Crystal  Case  Theory  Remark  Activation energy from the adsorbed state [eV]  Saddle-point energy relative to the separated-reactant asymptote [eV]  Backward activation energy Ea,b (adsorbed products as reference) [eV]  ΔE_overall (maximum of later-state minus earlier-state energy, incl. desorption) [eV]
α-cristobalite SiO2(101) with 4.9 single silanols per nm²  etch step (*O)SiF3 + CHF3(g) → *OCHF2 + SiF4(g) (CHF3 breaking the last Si-O back bond; once the site has reacted with 2 HF), 1.63 nm² cell  RPBE//r2SCAN+rVV10  r2SCAN+rVV10 missed its lab check on barriers  3.40  3.45  3.28  3.45